compound, case, theory, bond length C-N (the shortest at the defect) [Å], net spin moment [μB]
h-BN, "carbon-vacancy pair (CB–VB), at the measured lattice, charge -1, Cs symmetry", r2SCAN meta-GGA, 1.272, 1